formula	space group	method	remark	energy of mixing from SnSiO4 and ZrSiO4 in the P21 structure [meV/atom]
SnZrSi2O8	P1, no. 1	GGA-PBE	doubtful: the cell and its end members may not have kept one structure	22.76